First-principles data

crystal & space group & case & functional & remark & result & experiment \\
\hline
CdO4Zn3 & Cm, No. 8 & lattice fixed to that of MgZn3O4 & r2SCAN & - & hole mass (harmonic mean over directions) 0.493 m_e & - \\
GeS6SnZn2 & R3, No. 146 & - & rev-vdW-DF2 & - & volume 20 Å³ per atom & - \\
La4Ni6Pt2SiGe7 & I-42m & - & r²SCAN+rVV10 & - & calculated band gap 0.0 eV & - \\
Au2BeSe3SiTe & P1, No. 1 & - & PBEsol & - & mean electron mass 0.14 electron masses & - \\
Bi3S2SbTe4 & R3m, No. 160 & -3.6% biaxial (0001) strain at constant perpendicular cell length & r²SCAN+rVV10 & - & calculated smallest direct gap 0.935 eV & - \\
dry ice (carbon dioxide) & - & at a pressure of 0.5 GPa & r²SCAN+D3(BJ) & - & calculated band gap 7.5 eV & - \\
Ge2H2S3 & R-3, No. 148 & at a pressure of 1.5 GPa & MACE-MPA-0+D3(BJ) (machine-learned potential) & - & volume 18 Å³ per atom & - \\
HfS2Se2Ti & P2/m, No. 10 & - & HSE06+D3(BJ) & doubtful: it includes the strain energy of another functional's geometry & energy of formation -1.5 eV per atom & - \\
H6MnNaRb & F-43m, No. 216 & lattice fixed to that of KNaMnH6 & PBEsol & - & largest spin moment on one atom 3.039 μB; magnetocrystalline anisotropy (positive for an easy axis) 0.000 meV/atom; magnetocrystalline anisotropy per volume (positive for an easy axis) 0.000 MJ/m³; orbital moment of the most magnetic element 0.000 μB & - \\
AsIrTe & Pca21, No. 29 & [010] axis strained uniaxially by -2.25% & TASK & - & median energy of the optical transitions 4.268 eV & - \\
AlCs2H6Li & Fm-3m, No. 225 & - & HSE06 & - & mean electron mass 0.43 electron masses & - \\
BrI3InSc & P1, No. 1 & - & r²SCAN+rVV10 & - & energy of formation -1.4 eV per atom & - \\
AlGd3O & P-4m2, No. 115 & - & HSE06 & - & calculated band gap 0.0 eV & - \\
AlSb (aluminum antimonide) & Pa-3, No. 205 & - & WC & - & shear modulus (Hill average) 30.86 GPa; Young's modulus (Hill average) 77.89 GPa; elastic constant C11 92.91 GPa; elastic constant C12 35.36 GPa; elastic constant C44 32.33 GPa; Poisson's ratio (Hill average) 0.262 & AlSb (F-43m): shear modulus = 33 GPa (polycrystal, 298 K), Young's modulus = 83 GPa (polycrystal, 298 K), Poisson's ratio = 0.26 (polycrystal, 298 K) \\
Ag4Au3 & Immm, No. 71 & [100] axis strained uniaxially by +0.75% & EAM (force field) & - & volume 17 Å³ per atom & - \\
TaCoGe2 & P4/nmm & - & HSE06 & - & density of states within about 0.2 eV of the Fermi level 0.305 states/eV per atom; shear modulus (Hill average) 117.3 GPa; Young's modulus (Hill average) 290.9 GPa; elastic constant C11 314.4 GPa; elastic constant C12 138.9 GPa; elastic constant C13 120.9 GPa & - \\